First-principles data

The (0 0 1) surface of NiSi in Pmmn (9.4 Å thick) was studied in GGA-PBE, where its density of electronic states g(E) within roughly 0.2 eV on either side of the Fermi level equals 0.452 states/eV per atom.

A thin film exposing the (110) face of Au (~13 Å thick, outermost Au replaced by Pd) was studied in GGA-PBE (remark: doubtful), where its density of electronic states g(E) within roughly 0.2 eV on either side of the Fermi level equals 0.429 states/eV per atom.

Within GGA-PBEsol, the (11-20) surface of CoCuGa3 in P3m1 (8.2 Å thick) is found to have a density of electronic states g(E) within roughly 0.2 eV on either side of the Fermi level of 0.480 states/eV per atom.

The (11-20) surface of PdTeSe in P3m1 (5.9 Å film) was studied in GGA-PBE (remark: doubtful), where its density of electronic states g(E) within roughly 0.2 eV on either side of the Fermi level equals 0.293 states/eV per atom.